Calculated properties

| Crystal | Symmetry | Functional | Result |
|---|---|---|---|
| monoclinic Ba₂PtGaN | P2₁/m | r2SCAN+rVV10 | mean net atomic charge of Ba from Bader analysis 1.27 e; mean net atomic charge of Pt from Bader analysis -1.45 e; mean net atomic charge of Ga from Bader analysis 0.60 e; mean net atomic charge of N from Bader analysis -1.69 e |
| orthorhombic In₃GaSn₂ | Cmmm | DFT (r2SCAN) | mean net atomic charge of In from Bader analysis 0.15 e; mean net atomic charge of Ga from Bader analysis -0.15 e; mean net atomic charge of Sn from Bader analysis -0.15 e |
| rhombohedral NaClF₂ | R3̄m | DFT (r2SCAN) | mean net atomic charge of Na from Bader analysis 0.92 e; mean net atomic charge of Cl from Bader analysis 0.32 e; mean net atomic charge of F from Bader analysis -0.62 e |
| VRh8Ga2 | C2/m | DFT (r2SCAN) | mean net atomic charge of V from Bader analysis 1.30 e; mean net atomic charge of Rh from Bader analysis -0.31 e; mean net atomic charge of Ga from Bader analysis 0.59 e |
| La2IrPd | P21/m | DFT (r2SCAN) | mean net atomic charge of La from Bader analysis 1.40 e; mean net atomic charge of Ir from Bader analysis -1.65 e; mean net atomic charge of Pd from Bader analysis -1.14 e |
| monoclinic K₃Ag₂NiBr₉ | P2₁/m | r2SCAN+U+rVV10 | mean net atomic charge of K from Bader analysis 0.88 e; mean net atomic charge of Ag from Bader analysis 0.65 e; mean net atomic charge of Ni from Bader analysis 0.99 e; mean net atomic charge of Br from Bader analysis -0.55 e |
| cubic Li₂PdGa | F4̄3m | DFT (r2SCAN) | mean net atomic charge of Li from Bader analysis 0.84 e; mean net atomic charge of Pd from Bader analysis -1.39 e; mean net atomic charge of Ga from Bader analysis -0.30 e |
| rhombohedral LaCe₃Ac₄N₈ | R3̄m | DFT (r2SCAN) | mean net atomic charge of La from Bader analysis 1.78 e; mean net atomic charge of Ce from Bader analysis 1.87 e; mean net atomic charge of Ac from Bader analysis 1.82 e; mean net atomic charge of N from Bader analysis -1.84 e |
| rhombohedral NaMn₂Cr₃S₈ | R3m | DFT (r2SCAN) | mean net atomic charge of Na from Bader analysis 0.83 e; mean net atomic charge of Mn from Bader analysis 1.30 e; mean net atomic charge of Cr from Bader analysis 1.42 e; mean net atomic charge of S from Bader analysis -0.96 e |
| hexagonal Ti₂PdPtAl₂ | P6̄m2 | DFT (r2SCAN) | mean net atomic charge of Ti from Bader analysis 1.27 e; mean net atomic charge of Pd from Bader analysis -2.37 e; mean net atomic charge of Pt from Bader analysis -3.17 e; mean net atomic charge of Al from Bader analysis 1.50 e |
| Rb2CuCl2F2 | I4/mmm | r2SCAN+U | mean net atomic charge of Rb from Bader analysis 0.87 e; mean net atomic charge of Cu from Bader analysis 1.24 e; mean net atomic charge of Cl from Bader analysis -0.68 e; mean net atomic charge of F from Bader analysis -0.81 e |
| tetragonal Nb₄FeSi | I422 | DFT (r2SCAN) | mean net atomic charge of Nb from Bader analysis 0.59 e; mean net atomic charge of Fe from Bader analysis -0.95 e; mean net atomic charge of Si from Bader analysis -1.41 e |
| tetragonal Ba₄Ti₃O₁₀ | I4/mmm | DFT (r2SCAN) | mean net atomic charge of Ba from Bader analysis 1.56 e; mean net atomic charge of Ti from Bader analysis 2.31 e; mean net atomic charge of O from Bader analysis -1.32 e |
| Pr2Co12P7 | P-6 | DFT (r2SCAN) | mean net atomic charge of Pr from Bader analysis 1.53 e; mean net atomic charge of Co from Bader analysis 0.15 e; mean net atomic charge of P from Bader analysis -0.70 e |
| LiTlRhF6 | Cmm2 | DFT (r2SCAN) | mean net atomic charge of Li from Bader analysis 0.93 e; mean net atomic charge of Tl from Bader analysis 1.40 e; mean net atomic charge of Rh from Bader analysis 1.71 e; mean net atomic charge of F from Bader analysis -0.67 e |
| tetragonal CaRh₂Ga₂ | I4/mmm | DFT (r2SCAN) | mean net atomic charge of Ca from Bader analysis 1.46 e; mean net atomic charge of Rh from Bader analysis -0.83 e; mean net atomic charge of Ga from Bader analysis 0.10 e |